DFT results

## ordered Sb₂Al₀.₅Ga₀.₅N₃ in Cm
r²SCAN results
remark: doubtful
formation energy: 0.02 eV/atom

## BGaInP₃ in P3m1
GGA-PBEsol results
formation energy: -0.02 eV/atom